TiSiO4 [#3], Sb_Si center (site 2 of 2), 1 out of 6 | PBEsol | mean dopant–neighbour distance over the 4 closest atoms 1.985 angstrom | volume change per atom -7.825 %
ordered Ge0.25Si0.75 [#160], Ga_Si center (next to 4 Si), +1% (0001) biaxial strain ({111} of the parent cubic lattice), 2.08% Ga-doped | PBEsol (remark: doubtful) | mean dopant–neighbour distance over the 4 closest atoms 2.398 angstrom
ordered Sn0.5Si0.5C [#122], Ga_Sn center, 1 out of 8 | PBE (remark: doubtful) | mean dopant–neighbour distance over the 4 closest atoms 2.118 angstrom
HfSiC2 [#160], Ga_Si center, 1 out of 7 | PBEsol (remark: doubtful) | mean dopant–neighbour distance over the 4 closest atoms 2.151 angstrom